Computed values

| Formula | System | Method | Remark | Initial-state Zn 1s binding energy relative to the average for zinc in the defect-free film [eV] | Zn 1s binding energy shift in the initial-state approximation, relative to the same atom without the defect [eV] |
|---|---|---|---|---|---|
| a-InGaZnO4 model prepared by cooling at 270 K/ps | Zn atom (with a share of the trapped electrons; neighbours O at 2.06, 2.10 and 2.24 Å; nearest metal Zn at 2.57 Å; 1.67 Å from the defect) at an O vacancy (charge 0; the missing O was bonded to 1 In and 2 Zn; nearest metals Zn at 1.7 Å, Zn at 1.7 Å, In at 2.5 Å, Ga at 3.6 Å and Zn at 3.6 Å) | r²SCAN | not checked against measurements; a learned potential made the glass; with the core hole its sign may differ | 0.67 | 0.58 |